Simulation summary

prereaction adduct in the vapor-phase silylation IrCl3 + SiH2Cl2 → Ir(SiHCl2)Cl2 + HCl, 2S+1 = 3 by PBE0-D3(BJ)//ωB97X-D3(BJ) (remark: not checked against measurements; strong spin-orbit coupling is left out) -> enthalpy at 298 K with respect to the infinitely separated reactants -116.6 kJ mol⁻¹
intermediate complex in the ligand exchange IrCl(CO)<sub>3</sub> + SiH<sub>2</sub>Cl<sub>2</sub> → IrH(CO)<sub>3</sub> + SiHCl<sub>3</sub> in the gas phase, singlet, whose only reacting bonds are the old Ir-Cl and the new Ir-H by PW6B95-D3(BJ)//ωB97X-D3(BJ) (remark: not checked against measurements) -> enthalpy at 298 K with respect to the infinitely separated reactants -51.3 kJ mol⁻¹
product complex of the gas-phase abstraction Al(CH3CH(CH3)O)(CH3)2 + O → Al(CH3CH(CH3)O)(CH2)(CH3) + OH, triplet by r2SCAN-D4//ωB97X-D3(BJ) (remark: not checked against measurements) -> enthalpy at 298 K with respect to the infinitely separated reactants -261.6 kJ mol⁻¹
reactant complex of the gas-phase protolysis Pt(CH3O)(CH3)(cod) + CH3OH → Pt(CH3O)2(cod) + CH4, singlet; cod: 1,5-cyclooctadiene by r2SCAN-D4//ωB97X-D3(BJ) (remark: not checked against measurements) -> enthalpy at 298 K with respect to the infinitely separated reactants -40.7 kJ mol⁻¹
MoO<sub>2</sub>F<sub>2</sub>·(CH<sub>3</sub>)<sub>3</sub>CNH<sub>2</sub> reactant complex preceding gas-phase protolysis to MoO<sub>2</sub>((CH<sub>3</sub>)<sub>3</sub>CNH)F + HF, singlet by ωB97M-V//ωB97X-D3(BJ) (remark: not checked against measurements) -> enthalpy at 298 K with respect to the infinitely separated reactants -100.5 kJ mol⁻¹
an intermediate of the gas-phase ligand exchange ReF6 + BCl3 → ReClF5 + BCl2F, doublet, with both the old and the new bonds by r2SCAN-D4//ωB97X-D3(BJ) (remark: not checked against measurements; strong spin-orbit coupling is left out) -> enthalpy at 298 K with respect to the infinitely separated reactants 45.2 kJ mol⁻¹
the product complex of the gas-phase ligand exchange SiH2F2 + AlH3 → SiH3F + AlH2F, singlet by r2SCAN-D4//ωB97X-D3(BJ) (remark: not checked against measurements) -> enthalpy at 298 K with respect to the infinitely separated reactants -93.4 kJ mol⁻¹
the product complex of the gas-phase protolysis AlCl3 + HBr → AlBrCl2 + HCl, singlet by PBE0-D3(BJ)//ωB97X-D3(BJ) (remark: not checked against measurements) -> enthalpy at 298 K with respect to the infinitely separated reactants -37.0 kJ mol⁻¹
reactant complex of the gas-phase abstraction Ru(CH2CHCHCH2)(PhEt) + NH2 → Ru(cyclo[C(CHCH3)CHCHCHCHCH])(CH2CHCHCH2) + NH3, doublet; PhEt: ethylbenzene by r2SCAN-D4//ωB97X-D3(BJ) (remark: not checked against measurements) -> enthalpy at 298 K with respect to the infinitely separated reactants -16.9 kJ mol⁻¹
reactant complex of the gas-phase ligand exchange Sn(N(CH3)2)4 + BH3 → SnH(N(CH3)2)3 + BH2N(CH3)2, singlet by PBE0-D3(BJ)//ωB97X-D3(BJ) (remark: not checked against measurements) -> enthalpy at 298 K with respect to the infinitely separated reactants -173.6 kJ mol⁻¹
reactant-side complex (gas-phase ligand exchange, Al(CH<sub>3</sub>)<sub>2</sub>Cl + SiH(CH<sub>3</sub>)<sub>3</sub> → AlH(CH<sub>3</sub>)<sub>2</sub> + SiCl(CH<sub>3</sub>)<sub>3</sub>), singlet by ωB97M-V//ωB97X-D3(BJ) (remark: not checked against measurements) -> enthalpy at 298 K with respect to the infinitely separated reactants -37.9 kJ mol⁻¹
the reactant complex of the gas-phase reaction Ru(cyclo[CHCHCHCHN])(EtCp) + C6H5OH → Ru(OC6H5)(cyclo[CHCHCHCHN]) + EtCpH, singlet; second reactant: a molecular model of a phenolic hydroxyl; surface modeled: an oxidised carbon mask, or a resist; EtCpH: 1-ethylcyclopentadiene by PBE0-D3(BJ)//ωB97X-D3(BJ) (remark: not checked against measurements) -> enthalpy at 298 K with respect to the infinitely separated reactants -53.4 kJ mol⁻¹
intermediate of the gas-phase ligand exchange Sc(Me-amd)Cp2 + AlH3 → ScH(Me-amd)Cp + AlH2Cp, singlet, with both the old and the new bonds; Me-amd: N,N'-dimethylacetamidinate by r2SCAN-D4//ωB97X-D3(BJ) (remark: not checked against measurements) -> enthalpy at 298 K with respect to the infinitely separated reactants -57.2 kJ mol⁻¹
reactant complex of the gas-phase abstraction Ir(Me-amd)(CO)2 + Cl → Ir(CH3NC(CH2)NCH3)(CO)2 + HCl, doublet; Me-amd: N,N'-dimethylacetamidinate by PW6B95-D3(BJ)//ωB97X-D3(BJ) (remark: not checked against measurements) -> enthalpy at 298 K with respect to the infinitely separated reactants -177.2 kJ mol⁻¹
pre-reactive complex of MoO<sub>2</sub>Br<sub>2</sub> and HCOOH in their gas-phase addition to form MoO(HCOO)(OH)Br<sub>2</sub>, singlet by r2SCAN-D4//ωB97X-D3(BJ) (remark: not checked against measurements) -> enthalpy at 298 K with respect to the infinitely separated reactants -47.1 kJ mol⁻¹
reactant complex of the gas-phase ligand exchange Ni(acac)2 + SiH(CH3)3 → NiH(acac) + Si(CH3)3(OC(CH3)(CHC(CH3)(O))), triplet; acac: acetylacetonate by PW6B95-D3(BJ)//ωB97X-D3(BJ) (remark: not checked against measurements; a ground state's spin is unsure) -> enthalpy at 298 K with respect to the infinitely separated reactants -27.4 kJ mol⁻¹
pre-reactive complex in the gas-phase insertion reaction of TaI<sub>5</sub> with GeH<sub>2</sub> to give Ta(GeH<sub>2</sub>I)I<sub>4</sub>, singlet by r2SCAN-D4//ωB97X-D3(BJ) (remark: not checked against measurements) -> enthalpy at 298 K with respect to the infinitely separated reactants -135.2 kJ mol⁻¹
entrance complex for the ScBr<sub>2</sub> + SiBrCl<sub>3</sub> abstraction channel of the gas-phase ScBr<sub>3</sub> + SiCl<sub>3</sub> reaction, doublet by ωB97M-V//ωB97X-D3(BJ) (remark: not checked against measurements) -> enthalpy at 298 K with respect to the infinitely separated reactants -71.6 kJ mol⁻¹
reactant complex of the gas-phase protolysis Hf(N(CH3)2)3Cp + HCOOH → Hf(N(CH3)2)3(HCOO) + CpH, singlet by ωB97M-V//ωB97X-D3(BJ) (remark: not checked against measurements) -> enthalpy at 298 K with respect to the infinitely separated reactants -53.5 kJ mol⁻¹
product complex of the gas-phase protolysis Ti(N(CH3)2)2Cl2 + HCOOH → Ti(N(CH3)2)(HCOO)Cl2 + HN(CH3)2, singlet by r2SCAN-D4//ωB97X-D3(BJ) (remark: not checked against measurements) -> enthalpy at 298 K with respect to the infinitely separated reactants -122.7 kJ mol⁻¹
the product complex of the gas-phase protolysis ZrF4 + HBr → ZrBrF3 + HF, singlet by PBE0-D3(BJ)//ωB97X-D3(BJ) (remark: not checked against measurements) -> enthalpy at 298 K with respect to the infinitely separated reactants -13.2 kJ mol⁻¹
reactant-side complex (gas-phase ligand exchange, TiH<sub>3</sub>Br + BH<sub>3</sub> → TiH<sub>4</sub> + BH<sub>2</sub>Br), singlet by PBE0-D3(BJ)//ωB97X-D3(BJ) (remark: not checked against measurements) -> enthalpy at 298 K with respect to the infinitely separated reactants -261.6 kJ mol⁻¹
the product complex of the gas-phase protolysis RuCl2(CO)3 + HI → RuClI(CO)3 + HCl, singlet by r2SCAN-D4//ωB97X-D3(BJ) (remark: not checked against measurements) -> enthalpy at 298 K with respect to the infinitely separated reactants -92.7 kJ mol⁻¹
encounter complex of Rh(CH<sub>2</sub>CHCH<sub>2</sub>)(CO) and SiHCl<sub>3</sub> en route to the oxidative-addition product RhH(CH<sub>2</sub>CHCH<sub>2</sub>)(SiCl<sub>3</sub>)(CO) in the gas phase, singlet by PBE0-D3(BJ)//ωB97X-D3(BJ) (remark: not checked against measurements) -> enthalpy at 298 K with respect to the infinitely separated reactants -106.9 kJ mol⁻¹